First-principles data

gas-phase dissociative ionization e⁻ + Si(nPr)F2 → Si(nPr)F + F⁺ + 2 e⁻ | r2SCAN-D4//ωB97X-D3(BJ) (remark: not checked against measurements) | thermochemical threshold at 0 K: 23.00 eV
the gas-phase dissociative electron attachment e⁻ + TiH2Cl → TiH2 + Cl⁻ | r2SCAN-D4//ωB97X-D3(BJ) (remark: not checked against measurements) | thermochemical threshold at 0 K: 1.23 eV